Calculated properties

one Ne atom on free-standing pristine monolayer InSe by transition-state theory on r2SCAN+rVV10 (remark: not checked against measurements; rough, by a factor of ten or more; no tunnelling) -> log10 of the rate of crossing the barrier through the sheet in s⁻¹ (per opening, from the gas at 1 bar, 25 °C) -32.5, log10 of the prefactor for crossing the barrier through the sheet in s⁻¹ (per opening, from the gas at 1 bar, 25 °C) 5.7, log10 of the rate of crossing the barrier through the sheet in s⁻¹ (per opening, from the gas at 1 bar, 400 °C) -10.9, log10 of the prefactor for crossing the barrier through the sheet in s⁻¹ (per opening, from the gas at 1 bar, 400 °C) 6.0
one O atom on free-standing graphene with a four-atom hole (one C and its three neighbours) whose 6 rim atoms each carry one H by transition-state theory on r2SCAN+rVV10 (remark: not checked against measurements; only between two bound sites, not for getting free; rough, by a factor of ten or more; no tunnelling) -> log10 of the rate of crossing the barrier through the sheet in s⁻¹ (from where it lands, 25 °C) -34.0, log10 of the prefactor for crossing the barrier through the sheet in s⁻¹ (from where it lands, 25 °C) 13.8, log10 of the rate of crossing the barrier through the sheet in s⁻¹ (from where it lands, 400 °C) -7.6, log10 of the prefactor for crossing the barrier through the sheet in s⁻¹ (from where it lands, 400 °C) 13.6